DFT results

Within PET-OMat-S (machine-learned potential), YSc4Ir5 [P4/mmm] (+1.6% biaxial strain in the (001) plane) is found to have a mean atomic volume of 18 Å^3/atom.

LiAgMoO4 [I-4] was studied in r2SCAN, where its effective mass of electrons equals 0.93 m₀.